DFT-r2SCAN predicts that an ultrathin sheet of HfSnS2Se2 (+1% uniaxial strain in its plane, at right angles to a shortest lattice vector) (remark: doubtful) has an E_vac − E_VBM of 6.31 eV. DFT-r2SCAN predicts that an ultrathin sheet of CdSn2O3 (on the lattice of MgSn2O3) has an E_vac − E_VBM of 4.98 eV. DFT-r2SCAN gives an ultrathin sheet of GeSb2Se2Te2 (-1% uniaxial strain in its plane, at right angles to a shortest lattice vector) (remark: doubtful) an E_vac − E_VBM of 4.50 eV. revPBE gives an ultrathin sheet of Sn3Se5S (remark: doubtful) an E_vac − E_VBM of 6.12 eV. DFT-HSE06 gives a sheet of Ti2Cl3Br3 (remark: doubtful) an E_vac − E_VBM of 7.01 eV. HSE03 gives an ultrathin sheet of SnPtS2Se2 an E_vac − E_VBM of 6.53 eV. DFT-r2SCAN gives an ultrathin sheet of Mo3Se5Te (remark: doubtful) an E_vac − E_VBM of 5.28 eV. DFT (LDA) gives an ultrathin sheet of zirconium disulfide (ZrS2) (+0.75% biaxial strain in its plane) an E_vac − E_VBM of 6.54 eV. LAK gives an ultrathin sheet of molybdenum diselenide (MoSe2) (+1% biaxial strain in its plane) an E_vac − E_VBM of 5.61 eV. DFT (LDA) gives an ultrathin sheet of BiSbS3 (+1.5% uniaxial strain in its plane, at right angles to a shortest lattice vector) (remark: doubtful) an E_vac − E_VBM of 6.01 eV. DFT-PBE gives a sheet of PtTe2 an E_vac − E_VBM of 4.77 eV. DFT-PBEsol predicts that a sheet of Zn2PBr (+0.75% uniaxial strain along a shortest lattice vector) (remark: doubtful) has an E_vac − E_VBM of 4.27 eV.